Simulation summary

r²SCAN+rVV10 predicts that a theta-Al2O3 (-201) slab model (space group C2/m, 6 cation layers, no substrate) (indexed on a 11.8 × 2.9 × 5.6 Å cell, 2×1 cell, with 4 H2O taken up on each face per 41 Å² cell) (remark: not checked against measurements) has a cation layer 1 effective coordination number (layers numbered from the surface, mean of top and bottom) of 4.9, a cation layer 2 effective coordination number (layers numbered from the surface, mean of top and bottom) of 4.9 and a cation layer 3 effective coordination number (layers numbered from the surface, mean of top and bottom) of 4.9. r²SCAN+rVV10 predicts that the 6-cation-layer rutile (P42/mnm) GeO2(100) slab in vacuum (2×2 cell, with 5 H2O taken up on each face per 51 Å² cell) (remark: not checked against measurements) has a cation layer 1 effective coordination number (layers numbered from the surface, mean of top and bottom) of 5.9, a cation layer 2 effective coordination number (layers numbered from the surface, mean of top and bottom) of 6.0 and a cation layer 3 effective coordination number (layers numbered from the surface, mean of top and bottom) of 6.0.